{"formula": "La2YO3", "sg": "P-3m1", "case": "-2.4% biaxial strain in the (0001) plane", "xc": "GGA-PBEsol", "remark": "without LO-TO splitting", "top zone-centre optical mode [cm⁻¹]": 390}
{"formula": "YSc5WO12", "sg": "P1", "xc": "GGA-PBEsol", "remark": "without LO-TO splitting", "top zone-centre optical mode [cm⁻¹]": 818}